{"compound": "α-cristobalite SiO2(101) with 4.9 F per nm²", "system": "C atom (bonded to H, N and C; one of 2 alike) of intact adsorbed pyridine, coverage 0.61 per nm²", "method": "HSE06 ΔSCF on r²SCAN+rVV10 geometries", "remark": "not checked against measurements", "core-level C 1s binding-energy shift (relative to C bonded to H, N and C in gaseous pyridine) [eV]": 1.09}